| crystal | symmetry | method | result |
|---|---|---|---|
| hexagonal YCo(CN)6 | P63/mmc | r²SCAN | yttrium phonon band centre 191 cm-1; cobalt phonon band centre 357 cm-1; carbon phonon band centre 746 cm-1; nitrogen phonon band centre 544 cm-1 |
| orthorhombic NdBO3 | Pnma | r²SCAN | neodymium phonon band centre 135 cm-1; boron phonon band centre 919 cm-1; oxygen phonon band centre 478 cm-1 |
| orthorhombic AlCrS3 | Cmc21 | r2SCAN+rVV10 | aluminum phonon band centre 335 cm-1; chromium phonon band centre 229 cm-1; sulfur phonon band centre 271 cm-1 |
| SnSiP3 | Pnma | r²SCAN | tin phonon band centre 99 cm-1; silicon phonon band centre 327 cm-1; phosphorus phonon band centre 272 cm-1 |
| monoclinic Ca3Ga2N4 | C2/m | r²SCAN | calcium phonon band centre 228 cm-1; gallium phonon band centre 214 cm-1; nitrogen phonon band centre 449 cm-1 |
| Sr2CdUO6 | P21/c | r²SCAN | strontium phonon band centre 130 cm-1; cadmium phonon band centre 133 cm-1; uranium phonon band centre 170 cm-1; oxygen phonon band centre 353 cm-1 |
| orthorhombic CrAsO4 | Imma | r2SCAN+U | chromium phonon band centre 317 cm-1; arsenic phonon band centre 328 cm-1; oxygen phonon band centre 491 cm-1 |
| rhombohedral MnGe2Te4 | R-3m | r2SCAN+rVV10 | manganese phonon band centre 169 cm-1; germanium phonon band centre 126 cm-1; tellurium phonon band centre 96 cm-1 |
| hexagonal LiTaO2 | P63/mmc | r²SCAN | lithium phonon band centre 340 cm-1; tantalum phonon band centre 211 cm-1; oxygen phonon band centre 479 cm-1 |
| hexagonal AlSe | P63mc | r2SCAN+rVV10 | aluminum phonon band centre 291 cm-1; selenium phonon band centre 144 cm-1 |
| rhombohedral CoGa2TiO6 | R3 | r2SCAN+U | cobalt phonon band centre 215 cm-1; gallium phonon band centre 221 cm-1; titanium phonon band centre 323 cm-1; oxygen phonon band centre 457 cm-1 |
| orthorhombic Rb2LiVS4 | Fddd | r2SCAN+rVV10 | rubidium phonon band centre 68 cm-1; lithium phonon band centre 365 cm-1; vanadium phonon band centre 320 cm-1; sulfur phonon band centre 217 cm-1 |
| monoclinic Li3TaO4 | P2/c | r²SCAN | lithium phonon band centre 349 cm-1; tantalum phonon band centre 179 cm-1; oxygen phonon band centre 449 cm-1 |
| monoclinic BaSb2B4O12 | C2/c | r²SCAN | barium phonon band centre 80 cm-1; antimony phonon band centre 249 cm-1; boron phonon band centre 904 cm-1; oxygen phonon band centre 523 cm-1 |
| monoclinic NaC2O3N2H3 | P21/m | r²SCAN | sodium phonon band centre 179 cm-1; carbon phonon band centre 852 cm-1; oxygen phonon band centre 450 cm-1; nitrogen phonon band centre 773 cm-1; hydrogen phonon band centre 1700 cm-1 |
| cubic BaSnO3 | Pm-3m | r²SCAN | barium phonon band centre 111 cm-1; tin phonon band centre 219 cm-1; oxygen phonon band centre 376 cm-1 |
| inverse perovskite K3AuO | - | r2SCAN+rVV10 | potassium phonon band centre 105 cm-1; gold phonon band centre 35 cm-1; oxygen phonon band centre 264 cm-1 |
| cubic Co5PtS8 | F-43m | r²SCAN | cobalt phonon band centre 226 cm-1; platinum phonon band centre 103 cm-1; sulfur phonon band centre 297 cm-1 |
| orthorhombic Ga2S3 | Cmc21 | r2SCAN+rVV10 | gallium phonon band centre 164 cm-1; sulfur phonon band centre 261 cm-1 |
| LiMnO(AsO4) | P-1 | r2SCAN+U | lithium phonon band centre 314 cm-1; manganese phonon band centre 339 cm-1; arsenic phonon band centre 327 cm-1; oxygen phonon band centre 480 cm-1 |
| rhombohedral Bi2TeS2 | R3m | r2SCAN+rVV10 | bismuth phonon band centre 74 cm-1; tellurium phonon band centre 103 cm-1; sulfur phonon band centre 176 cm-1 |
| monoclinic SrCa2SnSe4 | P2/m | r2SCAN+rVV10 | strontium phonon band centre 122 cm-1; calcium phonon band centre 171 cm-1; tin phonon band centre 74 cm-1; selenium phonon band centre 119 cm-1 |
| Cu2ZnSnSe3S | Cm | r²SCAN | copper phonon band centre 117 cm-1; zinc phonon band centre 139 cm-1; tin phonon band centre 138 cm-1; selenium phonon band centre 156 cm-1; sulfur phonon band centre 263 cm-1 |
| monoclinic C6H6Li2O6 | C2/m | r2SCAN+rVV10 | lithium phonon band centre 406 cm-1; hydrogen phonon band centre 1657 cm-1; carbon phonon band centre 893 cm-1; oxygen phonon band centre 462 cm-1 |